Simulation summary

* triclinic Mg5Rh4Ga2(0 0 1) surface (P-1, triclinic), 14.9 Å thick film: DFT (LDA) density of states N(E) averaged over approximately EF ± 0.2 eV 0.353 states/eV per atom
* tetragonal Zn4CdIn3Ga4 (I4mm, tetragonal): vdW-DF3-opt2 density of states N(E) averaged over approximately EF ± 0.4 eV 0.419 states/eV per atom
* Ti2GaC MAX phase (P63/mmc, hexagonal): DFT-r2SCAN density of states N(E) averaged over approximately EF ± 0.4 eV 0.356 states/eV per atom
* hexagonal CoCu3 (P-6m2, hexagonal): DFT-PBEsol formation enthalpy 0.09 eV/atom
* trigonal CoAs2O6(11-20) surface (P-31m, trigonal), 4.8 Å thick film: DFT-r2SCAN (remark: not the ground state) ionization potential 6.99 eV
* NbIrCu4 (F-43m): r2SCAN+SOC density of states N(E) averaged over approximately EF ± 0.4 eV 0.329 states/eV per atom
* CrB-type NiB: SCAN density of states N(E) averaged over approximately EF ± 0.4 eV 0.293 states/eV per atom
* monoclinic La2PdZn(1 0 0) surface (P21/m, monoclinic), 11.1 Å thick film: rev-vdW-DF2 density of states N(E) averaged over approximately EF ± 0.2 eV 1.125 states/eV per atom
* monoclinic Ba2GeBi2(0 1 0) surface (C2/m, monoclinic), 4.6 Å thick film: DFT-PBEsol workfunction 3.00 eV
* HfMoGe (P31m), neutral Hf-on-Mo antisite, 27-atom cell, from the pure elements: PET-OMat-S (machine-learned potential) energy of formation -0.06 eV
* orthorhombic SnGeTe2 (Cmcm, orthorhombic): r2SCAN+rVV10 formation enthalpy -0.08 eV/atom
* cubic RuCoGa2 (Fm-3m, cubic): DFT-r2SCAN formation enthalpy -0.27 eV/atom
* η-Mn3N2(1 1 0) surface, 4.0 Å thick film: DFT-r2SCAN (remark: not the ground state) average nearest-neighbor distance 1.991 Å, film thickness (nucleus to nucleus) 2.236 Å, smallest interatomic separation 1.949 Å
* orthorhombic PdF4(1 0 0) surface (Fdd2, orthorhombic), 13.8 Å thick film: DFT-HSE06 (remark: doubtful: the k-points may have missed a band edge, or a crossing of bands) computed lowest direct band-gap energy E_dir 1.683 eV
* triclinic CaNbO4(1 1 0) surface (P-1, triclinic), 11.2 Å thick film: DFT-HSE06 computed lowest direct band-gap energy E_dir 4.590 eV
* orthorhombic Co3B(1 0 0) surface (Pnma, orthorhombic), 7.6 Å thick film: DFT-r2SCAN workfunction 4.47 eV
* tetragonal Nb5WMn4(1 1 0) surface (P4/mmm, tetragonal), 6.5 Å thick film: SevenNet-0 (machine-learned potential) surface energy 2.65 J/m2
* Rb2TeBr4I2 (I4/m), (101) surface, 19.1 Å film: DFT-r2SCAN surface energy 0.07 J/m2
* tolovkite (IrSbS) (P213, cubic), (0 0 1)-oriented surface, 15.1 Å thick film: DFT-HSE06 computed lowest direct band-gap energy E_dir 1.156 eV
* monoclinic NaSbS2 (C2/m, monoclinic): DFT-HSE06 cell length a 6.834 Å, lattice constant b 3.943 Å, c 7.108 Å, density 3.823 g/cc, average nearest-neighbor distance 2.793 Å, average distance from S to its 6 nearest neighbors 2.834 Å; vs experiment: NaSbS2 (β, NaCl type, high-temperature modification, Fm-3m): density = 3.54 g/cm³ (directly measured, not X-ray density)
* monoclinic YSc5S6 (C2/m, monoclinic): vdW-DF3-opt1 density of states N(E) averaged over approximately EF ± 0.4 eV 0.548 states/eV per atom
* orthorhombic TiTaW2 (Imm2, orthorhombic): DFT-r2SCAN density of states N(E) averaged over approximately EF ± 0.2 eV 0.869 states/eV per atom, mean carrier speed at the Fermi energy 4.295 10⁵ m/s
* trigonal Sr2Ag6In (P-3m1, trigonal): PBEsol+SOC computed energy gap 0.00 eV
* SrPdSi3 (I4mm), (100) surface, 10.7 Å film: r2SCAN+SOC (remark: doubtful: it includes the strain energy of another functional's geometry) surface energy 0.87 J/m2